When MnFe2PtPd2 [P-1] is calculated with PET-OMat-S (machine-learned potential), the volume is 14.3 Å³/atom.
When a cadmium atom occupying a magnesium lattice site in chalcopyrite MgSiAs2 (1 in 10) is calculated with hybrid DFT (HSE06), the lattice constant a is 5.919 Å, the lattice constant c is 10.72 Å, the mean distance from the doped site to its 4 nearest neighbours is 2.658 Å and the change in volume per atom is 0.209 %.
When Ca2CuO3 [Immm] is calculated with r2SCAN+D3(BJ), the density of states within about 0.4 eV of the Fermi level is 0.125 states/eV per atom.
When the (110) face of Sc4AsSe4 [I4/m] (18.0 Å film) is calculated with r2SCAN+rVV10, the density of states within about 0.2 eV of the Fermi level is 0.355 states/eV per atom.
When a copper atom occupying a cadmium lattice site in CdPb3SSe3 [P1] (1 in 4) is calculated with DFT (r2SCAN), the lattice constant a is 4.223 Å, the lattice constant b is 7.402 Å, the lattice constant c is 7.341 Å and the change in volume per atom is -0.344 %.
We ran hybrid DFT (HSE06) on the neutral boron interstitial in AlNiCoRu [I-4m2] (32-atom cell, from the pure elements) (remark: doubtful: it includes the strain energy of another functional's geometry) and found that its defect formation energy is 0.74 eV.
We ran DFT (PBEsol) on a neutral palladium-site vacancy (site 1 of 5) in Pd14MnHf [P4/mmm] (32-atom cell) and found that its mean outward shift of the defect site's first shell of neighbours is -0.028 Å and its largest shift of a host atom is 0.029 Å.
When a tin atom occupying an indium lattice site (site 2 of 2) in ordered In0.75Al0.25As [R-3m] (1 in 12) is calculated with DFT (r2SCAN), the lattice constant a is 3.943 Å, the lattice constant c is 38.86 Å, the mean distance from the doped site to its 6 nearest neighbours is 2.816 Å and the change in volume per atom is 0.129 %.